Task: estimate the r²SCAN result for NaCuO (I4/mmm).
Answer: K0 52 GPa

Q: What does r²SCAN give for TiGe₂O₆ (P4₂/mnm)?
A: The K0 is 245 GPa.

Task: estimate the r²SCAN result for Ti₉Pt₂C₈ (I4/mmm).
Answer: K0 249 GPa

Q: What does r²SCAN give for B2 TiRu (Pm-3m)?
A: The K0 is 230 GPa.

Q: What does r2SCAN+rVV10 give for CsY3Sb2Te2 (R-3m)?
A: The K0 is 44 GPa.

Q: What does r²SCAN give for Eu2NiN (Cmcm)?
A: The K0 is 64 GPa.

Q: What does r2SCAN+rVV10 give for Si₃C₂S₂ (P4̄m2)?
A: The K0 is 65 GPa.

Task: estimate the GGA-PBEsol result for BaCu (P63/mmc).
Answer: K0 19 GPa

Task: estimate the r2SCAN+rVV10 result for SiO₂ (I4̄2d).
Answer: K0 27 GPa
In the lab, SiO2 (amorphous, fused silica) shows a bulk modulus of 36.6 GPa.

Task: estimate the r²SCAN result for Sm2WC2 (P42/mnm).
Answer: K0 148 GPa

Task: estimate the r²SCAN result for Mg2AsN3 (Cmc21).
Answer: K0 141 GPa

Q: What does GGA-PBEsol give for DyRuSi₂ (Cmcm)?
A: The K0 is 138 GPa.

Task: estimate the r²SCAN result for Zr3Mo4Ge2Si2 (Immm).
Answer: K0 179 GPa

Task: estimate the r²SCAN result for Ba₄CaZnSe₂O₁₂ (R3̄m).
Answer: K0 127 GPa

Q: What does r²SCAN give for K3B9C19N4 (R3m)?
A: The K0 is 104 GPa.

Task: estimate the r2SCAN+U+rVV10 result for CuP₂O₆ (C2/c).
Answer: K0 110 GPa